DFT results

LuLiC$_{2}$O$_{6}$ in R-3, No. 148, under uniaxial strain of +2.4% in the [0001] direction | MACE-MPA-0 (machine-learned potential) | energy difference ΔE with respect to the unstrained lattice 1.645 meV per atom | uniaxial stress σ (positive in tension) 2.030 GPa
calcium oxide CaO in F-43m, No. 216 | SCAN | energy difference ΔE vs. the rock salt (B1) structure 273.5 meV per atom
aluminum nickel fluoride AlNiF$_{6}$ in R-3, No. 148, constrained to the CrNiF$_{6}$ lattice | LAK | net spin moment 0.4 μ_B/atom
silver gold selenide AgAuSe$_{2}$ in C2/m, No. 12 | vdW-DF3-opt1 | volume 22 A^3/atom
Ta$_{3}$Sn$_{2}$SbO$_{12}$ in P1, No. 1 | GGA-PBEsol | isotropic aggregate V$_{P}$ 5.069 km/s | polycrystalline shear wave velocity 2.919 km/s | elastic-constant Debye temperature T$_{D}$ 411.7 K
Bi$_{3}$Ga$_{3}$Cd$_{3}$SeS$_{2}$ in Cm, No. 8 | PET-OMat-S (machine-learned potential) | ΔH$_{f}$ -0.3 eV per atom
Ga$_{2}$S$_{2}$Se in Cc, No. 9, (001) plane strained biaxially by -3% | PET-OMat-S (machine-learned potential) | lowest zone-centre optic mode frequency (negative when imaginary) 60.79 1/cm
NbTa5 in Cmmm | SevenNet-l3i5 (machine-learned potential) | volume 18 A^3/atom
Sr$_{4}$GeTe$_{5}$ in I4/mmm, No. 139 | HSE | computed lowest direct band-gap energy E$_{dir}$ 1.627 eV
Au2GeTe3 in Imm2 | GGA-PBEsol | N(E) within ~0.2 eV of E$_{F}$ 0.265 states/eV per atom | Voigt–Reuss–Hill shear modulus 16.06 GPa | Hill-averaged Young's modulus 44.04 GPa | ν (Hill average) 0.371 | isotropic aggregate V$_{P}$ 3.151 km/s | polycrystalline shear wave velocity 1.428 km/s
AuPd$_{2}$Sn intermetallic in I-4m2, No. 119 | DFT-LDA | volume 16 A^3/atom
Al$_{3}$NAs$_{2}$ in I-4m2, No. 119, at p = 12 GPa | PET-OMat-S+D3(BJ) (machine-learned potential) | volume 16 A^3/atom
LaYCu$_{4}$ intermetallic in F-43m, No. 216, constrained to the LaYRu$_{4}$ lattice | PBEsol+SOC | N(E) within ~0.2 eV of E$_{F}$ 1.042 states/eV per atom
MgTiCuZn in F-43m | HSE | volume 15 A^3/atom
AlGaS5 in I-4 | r²SCAN | harmonic mean of the directional hole effective masses 0.907 m₀
Sn$_{2}$SiGeO$_{8}$ in I-4m2, No. 119 | GGA-PBEsol | lowest zone-centre optic mode frequency (negative when imaginary) 106.6 1/cm | average ε$_{∞}$ 4.289 | direction-averaged n(0) 2.071